| crystal | symmetry | system | method | minimum plasma energy over polarizations [eV] | second-largest principal plasma energy ħω_p as a fraction of the largest | optical reflectivity at a wavelength of 633 nm [%] | −ε1/ε2 at 633 nm | lightness in CIE L*a*b* colour space | a* (redness/greenness) |
|---|---|---|---|---|---|---|---|---|---|
| ZrMoN | #129 | wavelength: 633, thickness: 10 | DFT (r2SCAN) | 4.71 | 1 | 43 | 0.00 | 71 | 2 |